compound & symmetry & system & functional & formation energy of the defect with the Fermi level at mid-gap, under growth conditions that favour it [eV] \\
\hline
hafnium zirconium tantalum oxide (HfZr2Ta2O11) & No. 5 & oxygen-site vacancy & the study of a defect (r2SCAN, against HSE06's band edges) & -0.47 \\